DFT results

## ordered Ga0.5Al0.5N in P3m1, substitutional Mn on the Al site (Mn_Al) (site 2 of 3), 1 out of 12
r2SCAN results
total magnetization of the cell: 3.998 μ_B
max. atomic spin moment ms: 3.598 μ_B

## YScSi2O7 in C2, Ga substituting for Si, 1 in 6
r2SCAN+D3(BJ) results
total magnetization of the cell: 1 μ_B
max. atomic spin moment ms: 0.607 μ_B

## Al2K2O7Sb2 in P-3m1, substitutional Sn on the Sb site (Sn_Sb), 1 out of 4
PBEsol results
total magnetization of the cell: 1 μ_B
max. atomic spin moment ms: 0.280 μ_B

## ordered Ge2.5Si0.5N4 in Pm, substitutional Al on the Ge site (Al_Ge) (site 2 of 5), 1 out of 10
PBE+D3 results
remark: doubtful
total magnetization of the cell: 0.000 μ_B
max. atomic spin moment ms: 0.000 μ_B

## Ge6Si5Sn in Pmm2, neutral Si vacancy (V_Si) (site 3 of 3), supercell size: 24 atoms
r2SCAN results
remark: doubtful
total magnetization of the cell: 0.281 μ_B
max. atomic spin moment ms: 0.033 μ_B

## Al6C3N2 in R-3m, neutral antisite C on the Al sublattice (C_Al) (next to 1 C and 3 N), supercell size: 33 atoms
PBE+D3(BJ) results
remark: doubtful: the moment doesn't fit the electron count, so bands are partly filled on this k-mesh
total magnetization of the cell: 0.600 μ_B
max. atomic spin moment ms: 0.088 μ_B

## Cs2NiO2 in I4/mmm, Ga substituting for Ni, 1 in 5
PBEsol results
total magnetization of the cell: 7 μ_B
max. atomic spin moment ms: 1.086 μ_B

## graphite (C) in P63/mmc, neutral H in an interstitial position (H_i), supercell size: 36 atoms
SCC-DFTB+LJ (tight binding) results
remark: doubtful
total magnetization of the cell: 0.000 μ_B
max. atomic spin moment ms: 0.000 μ_B